[Sr(C6H5O2)(H2O)7]⁺ in aqueous solution, square antiprismatic, singlet, ligand bound by 1 phenolic O, protonated at phenolic O; ligand, in any protonation state: catecholate / ωB97M-V/SMD//B3LYP-D4 with no outer waters / intrinsic atomic orbital charge on Sr: 1.79 e / intrinsic atomic orbital charge on the catecholate ligand: -0.86 e / mean intrinsic atomic orbital charge per water ligand: 0.01 e / intrinsic atomic orbital charge on the most positive H: 0.423 e